DFT results

V2FePd5 in I4/mmm by PBEsol -> magnetic moment per atom 0.47 μB per atom
V3In in Pm-3n, on the lattice of Ta3In by HSE06 -> magnetic moment per atom 1.04 μB per atom
VSn$_2$Se$_4$Te$_2$ in C2/m by TPSS (remark: not the ground state) -> magnetic moment per atom 0.18 μB per atom
dimanganese phosphide in P4/nmm, fixed Mn$_2$As cell by LAK -> magnetic moment per atom 2.61 μB per atom
WCo5 in P-62m by LDA -> magnetic moment per atom 0.55 μB per atom
Y$_3$Co$_2$Ga in P4/mmm, under biaxial strain of -2.25% in the (001) plane, other dimensions fixed by LDA (VWN) (remark: doubtful) -> magnetic moment per atom 0.11 μB per atom
BaNi$_2$Si$_2$O$_7$ in I4/mmm by HSE06 (remark: not the ground state) -> magnetic moment per atom 0.33 μB per atom
K$_2$RbErI$_6$ in R3 by HSE06 -> magnetic moment per atom 0.30 μB per atom
HfNb$_2$Mn$_3$ in P4/mmm by r²SCAN+SOC -> magnetic moment per atom 0.06 μB per atom
BiFeB$_2$O$_6$ in R$\bar{3}$, fixed YFeB$_2$O$_6$ cell by PBEsol+SOC -> magnetic moment per atom 0.50 μB per atom
LaPdMnGe2 in I-4m2, +2% biaxial strain in the (110) plane by AM05+SOC -> magnetic moment per atom 0.78 μB per atom
Ir$_2$CoGa in P4/mmm by optB86b-vdW (remark: not the ground state) -> magnetic moment per atom 0.34 μB per atom